MgZrZn2 (P4/mmm), (110) surface, 10.9 Å film
functional: r²SCAN+SOC
density of states within about 0.2 eV of the Fermi level: 0.660 states/eV per atom

Pd₂ZrLaSb₂ (P3̄m1)
functional: PET-OMat-S (machine-learned potential)
bulk modulus: 92 GPa

CsKO (C2/m), (001) surface, 20.3 Å film
functional: PBEsol+D3(BJ)
ionization potential: 1.99 eV

Ni₂Se₃ (101̄1) (R3̄c), 10.0 Å thick film
functional: HSE06 hybrid DFT
density of states within about 0.2 eV of the Fermi level: 0.353 states/eV per atom

D022 Ni₃Mo
functional: GGA-PBEsol
lowest optical phonon at the zone centre (negative if imaginary): 197.6 cm⁻¹

Ga₃PAs₂ (100) (C2), 5.9 Å thick film
functional: MS0
remark: doubtful: it includes the strain energy of another functional's geometry
surface energy: 0.82 J/m²

Pt₂Co (100) (I4/mmm), 5.4 Å thick film
functional: r2SCAN meta-GGA
work function: 5.18 eV

Sn₈AgAu₄Pd₃ (P3̄m1), Zn atom occupying a Sn lattice site (Zn_Sn) (site 4 of 4), 1-in-24 replacement
functional: r2SCAN meta-GGA
lattice constant a: 4.213 Å
lattice constant c: 22.45 Å
mean distance from the doped site to its 6 nearest neighbours: 2.710 Å
change in volume per atom: -0.658 %

Ba2IrNiO6 (Fm-3m), Co substituting for Ni, 1 in 4
functional: LDA+U
remark: doubtful: the moment doesn't fit the electron count, so bands are partly filled on this k-mesh
net spin moment of the cell: 19.21 μB
largest spin moment on one atom: 2.785 μB

Al2PAs (R3), Zn substituting for Al (site 3 of 4), 1 in 16
functional: HSE06 hybrid DFT
calculated widest gap near the Fermi level: 1.198 eV
calculated gap between filled and empty levels: 0.000 eV

orthorhombic FeSi₂, Be atom occupying a Si lattice site (Be_Si) (site 1 of 2), dopant: Be, 6.25%
functional: HSE06 hybrid DFT
calculated widest gap near the Fermi level: 1.012 eV
calculated gap between filled and empty levels: 1.012 eV
net spin moment of the cell: 2 μB
largest spin moment on one atom: 1.701 μB
measured: undoped FeSi2 (β, Cmce): band gap 0.85 eV (direct, approximate)

TiZrHf₃Se₁₀ (Cm), 2D form, 1L
functional: rVV10
energy of formation: -1.14 eV per atom

Zn₂Ir₄TiHf (P4/mmm), neutral Ti antisite on the Ir site (Ti_Ir), 32-atom cell, chemical potentials of the pure elements
functional: PET-MAD-S 1.6 (machine-learned potential)
defect formation energy: 1.75 eV

PbLu₂Cl₂ (R3̄m), 2D form, 1L
functional: rVV10
work function: 3.49 eV

NiPdScMg (F4̄3m), neutral Pd monovacancy (V_Pd), simulation box of 32 atoms
functional: r²SCAN+rVV10
density of states within about 0.4 eV of the Fermi level: 0.588 states/eV per atom

Zn₄Sc₅La (P4/mmm)
functional: r²SCAN+SOC
density of states within about 0.2 eV of the Fermi level: 0.888 states/eV per atom